crystal	symmetry	functional	result
SrRh<sub>2</sub>Ge<sub>4</sub>	P2<sub>1</sub>/c	DFT (r2SCAN)	ρ<sub>calc</sub> 7.42 g/cm³; energy above the lowest-energy combination of other phases 48 meV/atom; atomization energy per atom 4.59 eV atom⁻¹; N(E<sub>F</sub>) 0.28 per eV per atom
LaNbV<sub>2</sub>Se<sub>5</sub>	P1	r2SCAN+rVV10	highest magnetic moment on any atom 2.25 μ_B; net magnetization 0.04 T; abs(P(E<sub>F</sub>)) 66 %
CaY<sub>2</sub>HfSe<sub>6</sub>	C2/c	DFT (r2SCAN)	volume 28.6 Å³/atom
NaBe<sub>2</sub>BC<sub>2</sub>(100) surface	Pnma	DFT (r2SCAN)	surface formation energy 0.64 J/m²